We ran HSE06 on interstitial Ga near the interface in model 2 of a-SiO2 on a-InGaZnO4 (0.5 Å into the amorphous InGaZnO4 from interface 2, bonded to 5 O at charge +3, bonded to 1 In + 3 O at charge +1) (remark: one site in one model; one charge is only metastable; the glass itself may hold the carrier; includes a wider rearrangement of the stack; the defect moves or rebonds away from this site; not converged with the cell's size; its depth differs with its charge; this method missed its lab check; includes rebonding) and found that its ΔQ = (Σ mi ΔR_i²)^½ between charge states +3 and +1 is 46.0 amu^½ Å.

We ran transition-state theory with Eckart tunneling on PW6B95-D3(BJ)//ωB97X-D3(BJ) on the gas-phase protolysis Ni(CH2CHCH2)2 + HBr → Ni(CH2CHCH2)Br + CH3CHCH2 (remark: the same calculation in ωB97M-V missed its lab check on rates) and found that its log10 k at 100 °C (high-pressure limit, k in cm³ molecule⁻¹ s⁻¹) is -16.6, its log10 k at 200 °C (high-pressure limit, k in cm³ molecule⁻¹ s⁻¹) is -15.9, its log10 k at 300 °C (high-pressure limit, k in cm³ molecule⁻¹ s⁻¹) is -15.3 and its log10 k at 400 °C (high-pressure limit, k in cm³ molecule⁻¹ s⁻¹) is -14.9.

When the I-transfer step Al(N(CH3)2)2* + CuI* → Al(N(CH3)2)2I* + Cu* on Al/Cu-terminated η2-CuAl(001) (b < c < a axis setting) is calculated with r2SCAN+rVV10//rev-vdW-DF2 (remark: this method puts whole depositions too far uphill), the ΔE of reaction with adsorbates at infinite separation is 0.58 eV.

We ran ωB97M-V/SMD//B3LYP-D4 on the Si-O bond-breaking step in wet etching of SiO2 (modeled by the Si(OH)2F-OSiH3 cluster) by liquid water (6 further explicit waters, in pure water, associative path) (remark: this method missed its lab check) and found that its Eel(reactant complex) − Eel(separated reactants) is -54.1 kJ mol⁻¹, its electronic energy of transition state 1 (silicon–oxygen bond formation) referenced to the infinitely separated reactants is -30.8 kJ mol⁻¹, its electronic energy of formation of the first intermediate (adduct) from the isolated reactants is -38.4 kJ mol⁻¹, its electronic energy of TS2 (H transfer) relative to the separated reactants is -22.6 kJ mol⁻¹, its electronic energy ΔE of intermediate 2 (adduct) referenced to the free reactants is -32.3 kJ mol⁻¹ and its electronic energy of the third saddle point (H transfer) relative to the separated-reactant limit is -17.4 kJ mol⁻¹.

When Ag on Si's site in zinc-blende SiGe (space group F-43m) (an ordered alloy, charge +1, spin 1, about Cs symmetry, nucleus: Ge with 3 Si at 2.37 to 2.40 Å and 1 Ag at 2.53 Å, 4.16 Å from the atom with the most spin, mean of 2 alike) is calculated with r2SCAN on HSE06 geometries, the net spin within the atom's Voronoi cell is 0.229 electrons.

When the ligand transfer F* + AlCl(CH3)2 → CH3* + AlFCl(CH3), which hands CH3 to a top Y atom (originally bonded to 3 O and 3 F) on fluorinated (111)-oriented slab of bixbyite Y2O3 with 3.1 × 10¹⁴ fluorine atoms per cm² (1.94 nm² cell) is calculated with r2SCAN+rVV10 (remark: the ligand ends on another atom), the ZPE correction to the reaction energy (separated reactants → separated products) is -0.04 eV.

We ran r2SCAN+rVV10 on a ferroelectric Pca2_1 Hf0.5Zr0.5O2(111) film sandwiched between Ru(0001) electrodes under short-circuit conditions (6 cation planes thick, ordered alloy, hcp Ru strained to fit the film, abrupt single-domain model, polarization counted from cubic fluorite, with Sc in place of all the outermost cations and 1/2 O removed for each outermost cation at its top interface, polarized away from the top interface) (remark: the same calculation in HSE06 missed its lab check) and found that its Φn (P pointing away from the interface) is 2.18 eV, its n-type SBH (polarization into the interface) is 1.99 eV, its p-type Schottky barrier with polarisation pointing away from the interface is 2.38 eV and its hole Schottky barrier height with polarization pointing toward the interface is 2.57 eV.

We ran rev-vdW-DF2 on the band of the O-H stretch of hydrogen-bonded OH bonded to two Al (one mode per cell) at the reacting site after the step O-H* + Ru(EtCp)2 → O-Ru(EtCp)* + EtCpH on hydroxylated α-Al2O3(0001), with 15.3 bridging OH per nm² (1.4 nm² cell) (remark: the product may have lower forms) and found that its ⟨d⟩ of the stretching bonds is 0.973 Å.

We ran PBEsol on a Mg monomer on W(110) (remark: the same calculation in r2SCAN+rVV10 missed its lab check on barriers) and found that its Ea for hopping along the fast-diffusion direction is 0.241 eV.

We ran r²SCAN on a Zn atom (bonded to 4 O; 2.87 Å from the defect) at interstitial H (charge -1; as H on metal; nearest metals Ga at 1.5 Å, Zn at 2.1 Å, Ga at 2.7 Å, Zn at 2.9 Å and Ga at 3.1 Å) in amorphous oxide of Ga and Zn in the atomic ratio 1:1 (remark: such values missed their lab check; a learned potential made the glass; usually not the lowest form at this charge; includes a lasting rearrangement of the glass) and found that its ⁶⁷Zn NMR quadrupolar coupling parameter C_Q is 20.4 MHz and its EFG asymmetry parameter η is 0.66.

We ran binary-encounter-Bethe (BEB) theory on G0W0 levels//ωB97X-D3(BJ) on gaseous GeBr3 (name: tribromogermyl radical) (remark: not checked against measurements) and found that its electron-impact TICS at 10 eV is 0.0813 Å², its electron-impact TICS at 12 eV is 0.848 Å², its electron-impact TICS at 15 eV is 3.75 Å², its electron-impact TICS at 20 eV is 8.02 Å², its electron-impact TICS at 30 eV is 13.0 Å² and its electron-impact TICS at 50 eV is 16.1 Å².

When the reaction Mo(C6H6)2* → Mo(C6H6)* + C6H6* on Si-terminated tetragonal MoSi2(112) precovered with 1.2 C6H6 per nm² (1.65 nm² cell) is calculated with r2SCAN+rVV10//rev-vdW-DF2 (remark: the same calculation in rev-vdW-DF2 missed its lab check on clean surfaces' barriers; an adsorbed state may be short-lived; the path may rise further; only an estimate, as no saddle converged), the barrier height from the adsorbed reactant to the transition state is 0.01 eV.

We ran harmonic transition-state theory on optB88-vdW//rev-vdW-DF2 on splitting of chemisorbed SiClI3 into adsorbed SiI3 and a chlorine adatom on Si-terminated Mo5Si3(110) (remark: the same calculation in rev-vdW-DF2 missed its lab check on barriers) and found that its log10 of the forward rate constant in s⁻¹ at 200 °C is 6.8, its log10 of the forward rate constant in s⁻¹ at 300 °C is 7.9, its log10 of the forward rate constant in s⁻¹ at 400 °C is 8.6, its log10 of the reverse reaction rate per site in s⁻¹ at unit coverages and 300 °C is 4.9 and its log10 of the reactive sticking coefficient at 300 °C is 0.0.

We ran r²SCAN on the Cu-Ge pair (Cu(i)–Ge(Si)) in Si (net spin 0 μB at charge +1 and 1 μB at charge 0) (remark: depends on the cell's size) and found that its ΔQ in the one-dimensional configuration coordinate diagram (+1/0) is 0.25 amu^½ Å and its maximum displacement of any atom between the q = +1 and q = 0 geometries is 0.01 Å.

We ran ωB97X-D3(BJ) on the reactant complex of the gas-phase ligand exchange Al(CH3)2Cl + TiCl4 → Al(CH3)Cl2 + Ti(CH3)Cl3 (singlet) and found that its aluminum–carbon distance for the bond that the reaction cleaves is 1.94 Å, its Mayer bond order of the Al–C bond broken in the reaction is 1.12, its titanium–chlorine distance for the bond that the reaction cleaves is 2.39 Å, its Mayer bond order of the Ti–Cl bond broken in the reaction is 0.71, its Al-Cl bond distance (bond that forms during the reaction) is 2.32 Å and its Al–Cl Mayer BO (bond made in the reaction) is 0.55.

When Re on Ti's site in TiSi (space group Pnma) (rich limits set by the pure elements or spontaneous vacancies, ignoring other compounds) is calculated with optB86b-vdW on r2SCAN geometries (remark: not checked against measurements), the solution energy of Re under Ti-rich conditions, relative to bulk Re is 1.81 eV and the solution energy of Re under Si-rich conditions, relative to bulk Re is 0.26 eV.

We ran PBEsol ΔSCF on r2SCAN+rVV10 geometries on a C atom (bonded to H, 2 C and Hf; one of 2 alike) of intact adsorbed HfCp(NMe2)3 on hydroxyl-covered monoclinic ZrO2(-111) with a bridging OH density of 4.5 × 10¹⁴ cm⁻² (coverage 0.75 per nm²) (remark: not checked against measurements; partly dissociated, with a bond stretched by over 18%; at best metastable, as a reacted form is lower; a bond of the surface opens) and found that its carbon 1s core-electron binding energy shift (ΔCEBE) relative to C bonded to H, 2 C and Hf in tris(dimethylamino)cyclopentadienyl hafnium vapor is -1.56 eV.

We ran r²SCAN on a substitutional fluorine impurity (F_O) in amorphous In-Ga-Zn-O of composition In:Ga:Zn = 5:1:6 (at an O site originally bonded to Ga at 1.87 Å, Zn at 2.02 Å, Zn at 2.10 Å, Zn at 2.14 Å, Fermi level at the conduction band minimum, against ½F2 and ½O2) (remark: a learned potential made the glass; not checked against measurements; one site in one model; may include the glass's own relaxation; includes a lasting rearrangement of the glass) and found that its formation energy in charge state +1 is -1.79 eV.

When one extra H2O molecule (intact or dissociated into two OH groups) in amorphous In-Ga-Zn-O (In:Ga:Zn = 1:1:2) (at a site beside a void where it rests at charge 0 as two hydroxyls, with O bonded to Zn at 2.06 Å, Zn at 2.08 Å, In at 2.18 Å, and O bonded to Ga at 1.90 Å, Zn at 2.07 Å, Fermi level at the conduction band minimum, against water vapour) is calculated with DD-PBE0 (remark: a learned potential made the glass; not checked against measurements, and a related check on crystals missed; without dispersion; one site in one model), the formation energy in charge state 0 is -1.52 eV.

We ran HSE06 on V_O with added N near the a-HfO2/a-InGaZn4O7 interface (1.0 Å into the amorphous HfO2 from interface 1) (remark: one site in one model; this method missed its lab check) and found that its Fermi contact coupling of 14N at the atom carrying the most spin, charge state +4 is 30.4 MHz.

When an ordered monolayer of the carboxylic acid C3H6O2 (R-COOH → RCOO* + ½ H2, R = ethyl) on unfunctionalized RuAl(110) (3.99 molecules per nm², 1 per cell) is calculated with rev-vdW-DF2 (remark: r2SCAN+rVV10's magnetism here may be an artefact), the mean count of surface attachment bonds is 2 per molecule and the bond length ⟨r(O_mol–Ru_surf)⟩ is 2.11 Å.

When the Nb-F pair (Nb(Hf)–F(O)) in monoclinic HfO2 (space group P21/c) (charge +1, spin 1/2, on the O site with 3 Hf at a mean 2.08 Å, about C1 symmetry, nucleus: Nb with 6 O at 1.99 to 2.21 Å and 1 F at 2.22 Å, part of the defect and with the most spin) is calculated with HSE06 (remark: transition-metal guests' couplings missed their lab check; the orbital term is left out, and may be large), the dipolar ⁹³Nb hyperfine coupling T (A∥ = A_iso + 2T) is -110 MHz.

We ran harmonic transition-state theory on r2SCAN+rVV10//rev-vdW-DF2 on the reaction Cu(Me-amd)* → Cu* + Me-amd* on Al-terminated θ-CuAl2(001) (Me-amd: N,N'-dimethylacetamidinate) (remark: the same calculation in rev-vdW-DF2 missed its lab check on barriers; the saddle has no imaginary mode on a rigid slab) and found that its log10 of the forward rate constant in s⁻¹ at 200 °C is 8.6, its log10 of the forward rate constant in s⁻¹ at 300 °C is 9.2 and its log10 of the forward rate constant in s⁻¹ at 400 °C is 9.7.

When the reaction H2* + F* → HF* + H* on Rh(111) precovered with 11.9 F per nm² (1.01 nm² cell) is calculated with harmonic transition-state theory on optB88-vdW//rev-vdW-DF2 (remark: the same calculation in rev-vdW-DF2 missed its lab check on clean surfaces' barriers), the log10 of the forward rate coefficient in s⁻¹ per surface site at 200 °C, for unit coverages of the reactants is 10.3, the log10 of the forward rate coefficient in s⁻¹ per surface site at 300 °C, for unit coverages of the reactants is 10.7 and the log10 of the forward rate coefficient in s⁻¹ per surface site at 400 °C, for unit coverages of the reactants is 10.9.

We ran B3LYP-D4/C-PCM on the first transition state in the aqueous cleavage of the W-O bond of WO2(OH)-OWO2OH (a cluster model of WO3) by HF (4 further explicit waters, etchant at 1 mol/L, a path on which the metal first binds the new group; at this point: W-F forms and 2 H transfers) and found that its length of the W–O bond to the leaving group is 1.907 Å, its modulus of the imaginary frequency ωi is 90 cm^-1, its internuclear distance of the nascent W–F bond is 2.465 Å and its angle between the forming bond and the leaving-group bond is 77 degrees.

We ran r²SCAN on the hafnium vacancy at a coherent twin boundary lying on a (111) cation plane in cubic HfN (space group Fm-3m) (remark: not checked against measurements; the reference site may not be converged) and found that its E_seg at the site nearest the fault plane, negative for binding is 1.371 eV and its E_seg at the most stable site near the fault, negative for binding is 0.342 eV.

We ran r²SCAN on Pt on the Zn site in ZnO (net spin 0 μB at charge 0 and 1 μB at charge -1, in a metastable form at charge 0) (remark: one charge would lose its carrier to a band; this method missed its lab check) and found that its (0/-1) acceptor level above the valence band is 1.27 eV and its (0/-1) acceptor level below the conduction band is -0.01 eV.

When GaN in the P63mc structure containing 6.1×10²⁰ aluminum impurities per cubic centimeter on 1.39% of the gallium lattice positions (periodic array of neutral dopants, at the undoped r2SCAN lattice, no spin-orbit coupling) is calculated with TASK on r2SCAN geometries (remark: not checked against measurements), the change in VBM energy due to doping, with the host atom cores as reference is -0.012 eV, the remaining spectral weight at the top of the valence band is 99 %, the aluminum character of the valence band edge is 0.1 %, the doping-induced conduction band edge shift (aligned at the host cores) is 0.013 eV, the unfolded spectral weight of the conduction band minimum is 100 % and the Al contribution to the conduction band minimum is 0.2 %.

We ran r2SCAN+rVV10//rev-vdW-DF2 on the reaction Ti(CH3)2Cp2(g) + 2 SiH3N(CH3)2(g) → TiSi2(s) + 2 CpH(g) + 2 CH3NCH2(g) + 1/2 C2H4(g) + 3 H2(g) + CH4(g) (remark: this method missed its lab check, putting depositions too far uphill) and found that its ZPE-uncorrected reaction energy (electronic energies only) is 3.33 eV, its Gibbs free energy of reaction at 200 °C and 1 bar partial pressure of each gas is -0.54 eV, its Gibbs free energy of reaction at 300 °C and 1 bar partial pressure of each gas is -1.26 eV and its Gibbs free energy of reaction at 400 °C and 1 bar partial pressure of each gas is -1.98 eV.

We ran ωB97M-V//ωB97X-D3(BJ) on the reactant complex of the gas-phase reaction MoO2Br2 + Si(OH)3(Si(OH)3) → MoO2(Si(OH)3)Br + SiBr(OH)3 (singlet; second reactant: a molecular model of an oxygen vacancy, which is an Si-Si bond; surface modeled: silica) (remark: not checked against measurements) and found that its enthalpy relative to the separated reactants at 298 K is -78.4 kJ mol⁻¹.

When SiHI2 adsorbed on Co-precovered (5.4 nm⁻²) Si-terminated CoSi2(111) (1.12 nm² cell) is calculated with RPBE//rev-vdW-DF2 (remark: the same calculation in rev-vdW-DF2 missed its lab check on clean surfaces), the E_form (ref. HI(g), SiH4(g), H2(g)) is -3.35 eV.

We ran transition-state theory on RPBE with rev-vdW-DF2's prefactor on a single Mg atom adsorbed on the distorted bare (100) surface of cubic TaN (remark: the same calculation in r2SCAN+rVV10 missed its lab check on barriers; a soft, vacancy-free slab, unlike the real crystal) and found that its jump rate per path along the easiest diffusion direction at 25 °C is 7.1e+07 s⁻¹, its jump rate per path along the easiest diffusion direction at 100 °C is 6.3e+08 s⁻¹, its jump rate per path along the easiest diffusion direction at 250 °C is 7.7e+09 s⁻¹ and its jump rate per path along the easiest diffusion direction at 400 °C is 3.1e+10 s⁻¹.